Simulation summary

Crystal & Space group & System & Theory & Nearest-neighbour distance of B in the bulk, charge state 0 [Å] & Löwdin partial charge of B in the bulk for the 0 charge state [e] & V_rel in bulk (charge state 0) [Å^3] \\
\hline
aluminum arsenide & F-43m & substitutional B on the Al site at the As-core 30° Shockley partial, Burgers vector 1/6⟨112⟩, line along ⟨110⟩, glide plane (111), core structure: glide set, with its core atoms paired along the line, one defect per 16.1 Å of line & r2SCAN meta-GGA & 2.17 & -0.33 & -20.9 \\